DFT results

## AuBaScTe$_{3}$(001) [P2$_{1}$/m, monoclinic], slab thickness = 9.6 Å
DFT-LDA results
remark: doubtful: it includes the strain energy of another functional's geometry
surface energy: 0.39 J/m2

## GaIn$_{6}$Sn$_{2}$(100) [C2/m, monoclinic], slab thickness = 12.4 Å
BEEF-vdW results
remark: doubtful
density of states within about 0.2 eV of the Fermi level: 0.459 states/eV per atom

## CaMg$_{3}$Zn(010) [P2$_{1}$/m, monoclinic], slab thickness = 8.5 Å
r2SCAN+D3(BJ) results
remark: doubtful: it includes the strain energy of another functional's geometry
surface energy: 0.90 J/m2

## P$_{2}$Pt$_{2}$SrY(11$\bar{2}$0) [P$\bar{3}$m1, trigonal], slab thickness = 4.1 Å
HSE results
density of states within about 0.2 eV of the Fermi level: 0.254 states/eV per atom